Calculated properties

| Crystal | Symmetry | System | Method | Result |
|---|---|---|---|---|
| Pd₃Ba₈P | R3̄m, no. 166 | - | HSEsol | density of states within about 0.4 eV of the Fermi level 0.647 states/eV per atom |
| SnZnCs₂Te₄(100) surface | I4̄2m, no. 121 | d_slab = 4.5 Å | HSE06 hybrid DFT | mean distance to the nearest neighbour 2.980 Å; distance between the film's outermost nuclei 2.765 Å; shortest distance between two atoms 2.737 Å |